Computed values

With CHGNet 0.3.0 (machine-learned potential), we obtain for RuIr (P-6m2) (-3.6% (0001) biaxial strain, out-of-plane dimension fixed) (remark: without LO-TO splitting) a highest-frequency Γ mode without LO–TO splitting of 204 cm⁻¹. Calculations on MnPtCuNi$_5$ (Pmmm) with DFT-PBEsol yield a magnetization M of 0.71 μ_B/atom.